B1-MoN in Fm-3m, No. 225; DFT (LDA) (remark: doubtful: it includes the strain energy of another functional's geometry); energy relative to the NiAs type structure: 397.0 meV/atom
TiTe in Fm-3m, No. 225; SevenNet-0 (machine-learned potential) (remark: not the ground state); energy relative to the NiAs type structure: 153.0 meV/atom